Relaxed structures from a DFT study of atomic H adsorbed on Al-terminated γ-TiAl(110) precovered with 8.8 H per nm²

They can include metastable forms and reference structures, such as a clean host or a free molecule. Learned potentials proposed many of the starting structures, and made any amorphous part.

A slab (Al48H12Ti36), relaxed in rev-vdW-DF2 with the first 48 atoms held:
96
Lattice="12.1905 0 0 -4.0635 11.2331 0 0 0 22.5" pbc="T T F"
Al 0 1.404 6
Al 4.064 1.404 6
Al 8.127 1.404 6
Al 0 4.212 6
Al 4.064 4.212 6
Al 8.127 4.212 6
Al 0 7.021 6
Al 4.064 7.021 6
Al 8.127 7.021 6
Al 0 9.829 6
Al 4.064 9.829 6
Al 8.127 9.829 6
Ti 2.032 0 7.404
Ti 6.095 0 7.404
Ti 10.159 0 7.404
Ti 2.032 2.808 7.404
Ti 6.095 2.808 7.404
Ti 10.159 2.808 7.404
Ti -2.032 5.617 7.404
Ti 2.032 5.617 7.404
Ti 6.095 5.617 7.404
Ti -2.032 8.425 7.404
Ti 2.032 8.425 7.404
Ti 6.095 8.425 7.404
Al 0 1.404 8.808
Al 4.064 1.404 8.808
Al 8.127 1.404 8.808
Al 0 4.212 8.808
Al 4.064 4.212 8.808
Al 8.127 4.212 8.808
Al 0 7.021 8.808
Al 4.064 7.021 8.808
Al 8.127 7.021 8.808
Al 0 9.829 8.808
Al 4.064 9.829 8.808
Al 8.127 9.829 8.808
Ti 2.032 0 10.212
Ti 6.095 0 10.212
Ti 10.159 0 10.212
Ti 2.032 2.808 10.212
Ti 6.095 2.808 10.212
Ti 10.159 2.808 10.212
Ti -2.032 5.617 10.212
Ti 2.032 5.617 10.212
Ti 6.095 5.617 10.212
Ti -2.032 8.425 10.212
Ti 2.032 8.425 10.212
Ti 6.095 8.425 10.212
Al 0.007 1.379 11.609
Al 4.062 1.417 11.594
Al 8.112 1.412 11.626
Al 0.024 4.198 11.601
Al 4.038 4.225 11.608
Al 8.127 4.214 11.632
Al 0.004 7.011 11.589
Al 4.045 7.041 11.609
Al 8.134 7.015 11.63
Al 0.007 9.832 11.582
Al 4.038 9.84 11.623
Al 8.144 9.816 11.628
Ti 2.036 2.766 13.034
Ti 2.018 5.654 13.04
Ti 6.008 0.023 13.088
Ti 6.045 2.84 13.072
Ti 10.222 2.787 13.06
Ti -1.958 5.591 13.057
Ti 6.039 5.638 13.07
Ti -1.904 8.417 13.069
Ti 6.087 8.43 13.066
Ti 1.94 8.463 13.078
Ti -1.913 11.191 13.062
Ti 6.107 11.219 13.064
Al 0.018 1.332 14.32
H 1.944 1.363 14.322
Al 3.998 1.442 14.348
Al 8.08 1.438 14.317
H 9.977 1.394 14.347
H 5.718 4.24 14.348
Al 8.128 4.227 14.292
H 10.477 4.187 14.343
H -2.018 7.004 14.348
Al -0.011 6.984 14.349
H 1.86 7.048 14.338
Al 8.14 7.008 14.303
Al 3.978 7.075 14.332
Al 8.152 9.794 14.301
Al 3.997 9.86 14.322
H 5.837 1.432 14.364
Al 0.144 4.178 14.361
Al 3.885 4.236 14.366
H 5.838 7.039 14.357
H -1.912 9.808 14.374
H 5.878 9.829 14.353
H 1.765 9.854 14.367
Al -0.04 9.831 14.759
H -0.011 9.833 16.366
